C$_2$H$_7$N$_3$O$_2$ (P$\bar{1}$), pressure: 3 GPa
functional: PET-OMAD-S+D3(BJ) (machine-learned potential)
remark: without LO-TO splitting
top optical phonon: 3137 cm-1

LaMnP$_2$ (R$\bar{3}$m)
functional: PET-OMat-S (machine-learned potential)
remark: without LO-TO splitting
top optical phonon: 340 cm-1